clean Si(111)-2×2 with adatoms, band of the antisymmetric Si-H stretch of SiH3 bonded to Si (2 modes per cell) at the reacting site after the step SiH4(g) → SiH3* + H* (at an adatom and the nearest rest atom (bare Si and bare Si)), 1.5 nm² cell by DFT-PBEsol (remark: not checked against measurements; the product may have lower forms) → out-of-plane IR intensity per cell 0.2 km/mol